* CoO (R3m): PBEsol computed energy band gap 0.00 eV
* SrCu₂B₂O₆ (I4/mcm, No. 140), biaxially strained by +2% in the (100) plane: mBJ (remark: not the ground state; doubtful) magnetic moment per atom 0.18 Bohr magnetons per atom